First-principles data

trigonal MnGeN2 (manganese germanium nitride) (P3m1); SevenNet-0 (machine-learned potential) (remark: not the ground state); E_f 0.01 eV/atom
trigonal SiGe2 (P-3m1); PBEsol; E_f 0.01 eV/atom
hexagonal barium zirconium selenide; optB88-vdW (remark: doubtful: it includes the strain energy of another functional's geometry); E_f -1.69 eV/atom
trigonal ordered In0.5Ga0.5Sb (P3m1); MACE-MPA-0 (machine-learned potential); E_f -0.13 eV/atom
trigonal TiMo2NbS8 (P3m1); PBE+D3(BJ); E_f -1.11 eV/atom
NbNiGe2Si2 (C2); PBEsol; E_f -0.10 eV/atom
trigonal Sn2SeCTe5 (P3m1); r2SCAN+rVV10; E_f 0.41 eV/atom
monoclinic CuZnO2 (P2_1/m); rVV10; E_f -1.02 eV/atom
orthorhombic Cr2GeO4F2 (Pnma); r2SCAN+rVV10 (remark: not the ground state; doubtful: it includes the strain energy of another functional's geometry); E_f -2.50 eV/atom
Hg3S2Te (C2), P1 order with 13% unlike pairs; r2SCAN+D3(BJ) (remark: doubtful: it includes the strain energy of another functional's geometry); E_f -0.21 eV/atom
rhombohedral Sn3Zn2O5 (R-3m); vdW-DF-cx; E_f -1.12 eV/atom
tetragonal RuFe2Pt (P4/mmm); PBEsol (remark: not the ground state); E_f 0.12 eV/atom
tetragonal Cu2GaN2I (I-4m2); PBEsol; E_f 0.24 eV/atom
orthorhombic Pt3Hg3ZnSn (Pmm2); LDA; E_f -0.07 eV/atom
monoclinic ordered Sn0.25Si0.75 (C2); r2SCAN+rVV10 (remark: doubtful: it includes the strain energy of another functional's geometry); E_f 0.27 eV/atom
orthorhombic NiZn2Te3 (Imm2); MACE-MPA-0 (machine-learned potential); E_f -0.30 eV/atom
monoclinic ordered MgGe0.5Si0.5O3 (Cc); PBE; E_f -2.47 eV/atom
GaAlS3 (Cm); PBEsol+D3 (remark: doubtful: it includes the strain energy of another functional's geometry); E_f -0.97 eV/atom
cubic Li2LaGa (Fm-3m); RPBE+D3; E_f -0.38 eV/atom
tetragonal Pb2FeNbO6 (P4/mmm); PBEsol; E_f -1.78 eV/atom
trigonal W2NbC3 (P-3m1); SevenNet-0 (machine-learned potential) (remark: doubtful: it relaxed to a cell whose proportions differ from the given one's by over 8%); E_f -0.09 eV/atom
rhombohedral Mg2AsF (R3m); PBE; E_f -1.34 eV/atom
Ni3ZnSi (Pm-3m); SevenNet-0 (machine-learned potential); E_f 0.34 eV/atom
tetragonal Mo2Pt2Cu (I4mm); PBEsol (remark: doubtful: it includes the strain energy of another functional's geometry); E_f -0.16 eV/atom